| compound | case | functional | remark | result |
|---|---|---|---|---|
| Ge(100)-(2×1) slab, one OH plus one H per dimer, every OH on the same row side, after Cl substitution of 0.8 OH per square nanometre | reaction OH(surface) + 1/2 Cl2(g) → Cl(surface) + 1/2 O2(g) + 1/2 H2(g), surface area of 1.28 nm² per cell | HSE06//r2SCAN+rVV10 | r2SCAN+rVV10 missed its lab check on metals | cumulative average reaction energy up to this coverage, starting from zero 1.03 eV |
| rearranged form of fluorinated α-Al2O3(1-102), with terminal F and bridging F, after replacing 4.9 O per nm² by 2 F each | reaction O(surface) + F2(g) → 2 F(surface) + 1/2 O2(g), surface area of 1.22 nm² per cell | r2SCAN+rVV10 | not checked against measurements; a rebuilt layer, which a real surface needn't reach | cumulative average reaction energy up to this coverage, starting from zero -4.92 eV |
| F/H-terminated GaN(10-10) (F on every top Ga, H on every top N) in which 3.0 N nm⁻² have each been exchanged for 3 F | reaction N(surface) + 3 HF(g) → 3 F(surface) + NH3(g), surface area of 0.99 nm² per cell | RPBE//r2SCAN+rVV10 | not checked against measurements; a rebuilt layer, which a real surface needn't reach | cumulative average reaction energy up to this coverage, starting from zero -0.64 eV; mean reaction energy between 2.0 nm⁻² and this coverage -0.69 eV |